Simulation summary

According to r2SCAN, Ge_Si (next to 4 Mo, 1 Si and 4 Ti) in Mo3Ti2Si4 in P21/c (on 1 of 16 sublattice sites) has a DOS near EF (about ±0.4 eV) of 0.659 states/eV per atom.